* (0001) SrMo2N3 surface [#187]: r2SCAN+rVV10 work function 3.14 eV
* (10-10) Sr2IrB surface [#164]: r²SCAN work function 2.01 eV
* (101) LaPdSn surface [#62]: r2SCAN+rVV10 work function 2.87 eV
* (010) Yb3SiO surface [#62]: r2SCAN+rVV10 work function 2.83 eV